Simulation summary

[PBEsol] Co2AlSi (Fm-3m), (110) surface, 3.9 Å film: net magnetization = 0.00 μB per atom
[r2SCAN] trigonal RbMnVCl₆(112̄0) slab (P312), 12.6 Å slab: net magnetization = 0.78 μB per atom
[HSEsol] VO2 (Cmcm), (110) surface, 14.0 Å film: net magnetization = 0.33 μB per atom
[LDA] monoclinic VSn₂PtS₈ (Cm), free-standing 2D crystal, 1 ML: net magnetization = 0.08 μB per atom